HSE06 ΔSCF predicts that an O atom (bonded to 2 Si at 1.62 to 1.63 Å with an angle of 150°; 4.6 Å into the amorphous SiO2 from the interface at the Si face (0001) of 4H-SiC) in a stack of nitrided SiO2 on the polar faces of 4H-SiC (remark: atoms' shifts narrowly missed their lab check; one small model of the interface) has a ΔEB(O 1s) referenced to the average line position inside the a-SiO2 layer of 0.17 eV.

ωB97M-V//r²SCAN+rVV10 predicts that a neutral Al atom on Ga's site in clean GaAs(001)-β2(2×4) (2.55 nm² cell) (remark: r2SCAN+rVV10 missed its lab check) has a segregation energy from the sixth atomic layer to the second atomic layer (a fourfold site) (negative if favourable) of 0.02 eV, a segregation energy from the sixth atomic layer to the second atomic layer (a threefold site) (negative if favourable) of 0.26 eV and a segregation energy to the 4th atomic layer from the 6th (negative = energetically favored) of 0.01 eV.

RPBE gives Pd GB diffusion in fcc Au (along the Σ7 (321)[-111] symmetric tilt GB) (remark: the same calculation in r2SCAN missed its lab check; may depend on the cell's width) a Q = E_f + Em along [1-45] (E_f = 0 if no defect must form) of 0.85 eV, a change in diffusion activation energy from bulk to boundary (direction of lowest activation energy) of -0.36 eV and an activation enthalpy of s·δ·Dgb relative to volume diffusion, lowest-energy direction of -0.32 eV.

DFT-PBEsol predicts that Sn-alloyed polar Pca2₁ Hf0.5Zr0.5O2 with Sn on 12.5% of cation sites (fully relaxed, one Hf14Zr14Sn4O64 SQS, uniform shift-across (SA) switching path through Pbcm, O passing through the cation planes) (remark: the same calculation in r2SCAN+rVV10 missed its lab check; real films switch at far lower fields) has a forward intrinsic coercive field (maximum-slope estimate from the switching path) of 15.0 MV/cm and an intrinsic Ec from the steepest slope of the path (backward) of 15.1 MV/cm.

LAK on r²SCAN geometries gives an O atom (bonded to 1 In, 1 Ga and 1 Zn; 2.64 Å from the defect) at interstitial H (charge -1; as H on metal; nearest metals Ga at 1.7 Å, In at 2.1 Å, In at 2.4 Å, Zn at 2.8 Å and In at 3.0 Å) in non-crystalline In–Ga–Zn oxide with [In]:[Ga]:[Zn] = 1:2:1 (remark: such values missed their lab check; a learned potential made the glass; usually not the lowest form at this charge; includes a lasting rearrangement of the glass) a C_Q(¹⁷O) of 3.93 MHz.

r²SCAN+rVV10 + harmonic transition-state theory on rescaled rev-vdW-DF2 geometries and vibrations predicts that O in-diffusion at θ-CuAl2(001) (Al termination) (9.6 oxygen adatoms per square nanometer (7 per cell), all left on the surface but the most weakly bound, which moves from its best buried site no deeper than 2.15 Å to its best site 2.15 to 5 Å deep) (remark: not checked against measurements; the layer reconstructs the surface, and other reconstructions may be lower; a host atom moved far off its site; a whole plane shifted sideways, so it may depend on the slab's size) has a log10 of the rate coefficient in 1/s at 200 °C of -0.3, a log10 of the rate coefficient in 1/s at 300 °C of 2.0 and a log10 of the rate coefficient in 1/s at 400 °C of 3.6.

ωB97M-V//ωB97X-D3(BJ) predicts that the gas-phase dissociative electron attachment e⁻ + GeH2(vinyl) → GeH(vinyl) + H⁻ (remark: not checked against measurements) has a thermodynamic threshold (T = 0 K) of 1.48 eV.

PBE0-D3(BJ)//ωB97X-D3(BJ) gives the gas-phase DEA pathway of LaCl3(AsH3) with LaCl3⁻ as the ionic fragment and AsH3 as the neutral fragment (remark: not checked against measurements) a thermodynamic threshold (T = 0 K) of -0.86 eV.

LC-ωPBE-D3(BJ)/SMD//B3LYP-D4 gives Si-H bond cleavage in Si(GeH3)F2-H (a cluster model of SiGe) by F⁻ in aqueous solution (1 M etchant, 3 more waters treated explicitly, associative channel) (remark: this method missed its lab check) a Gibbs energy of the fourth transition state relative to the separated reactants (Si-H breaks and 3 H transfers, 25 °C) of 76.2 kJ/mol and a free energy of the product complex with respect to the isolated reactants at 25 °C of -95.2 kJ/mol.

r²SCAN+rVV10 predicts that the reaction Hf(NMe2)4 → Hf(NMe2)3* + NMe2* (Hf(NMe2)4 = tetrakis(dimethylamido)hafnium) at a full inhibitor layer of methanethiol (bound by MeSH → CH3S* + ½ H2; 6.3 per nm²) on clean (0001) facet of Ru (1.57 nm² surface unit cell) (remark: an unconfirmed saddle; the inhibitors move aside, over an unknown barrier) has a Bader atomic charge of the Ru atom taking part in the reaction, at the transition state of 0.19 e, a Bader atomic charge of the Hf atom taking part in the reaction, at the transition state of 2.38 e and a Bader atomic charge of the N atom taking part in the reaction, at the transition state of -1.11 e.

r²SCAN+rVV10 on rescaled r²SCAN geometries gives one S atom captured by the Ru monovacancy in cubic ruthenium silicide RuSi [Pm-3m] (remark: not checked against measurements; the small cell strains the interstitial, raising its energy) a common logarithm of the vacancy content per matrix atom that puts half of the S in S–vacancy complexes at 100 °C of -50.5, a common logarithm of the vacancy content per matrix atom that puts half of the S in S–vacancy complexes at 400 °C of -28.3 and a common logarithm of the vacancy content per matrix atom that puts half of the S in S–vacancy complexes at 800 °C of -18.1.

HSE06 ΔSCF on r²SCAN+rVV10 geometries gives an O atom (bonded to 2 O) of intact adsorbed O3 on (2×1)-reconstructed Si0.5Ge0.5(100) with each dimer atom capped by a single H (adsorption density 0.82 nm⁻²) (remark: not checked against measurements; one random arrangement of the alloy; at best metastable, as a reacted form is lower; a bond of the surface opens; less sure, as electrons probably drifted into a level that the hole pulls down) a core-level O 1s binding-energy shift (relative to O bonded to 2 O in gaseous O3) of -8.91 eV.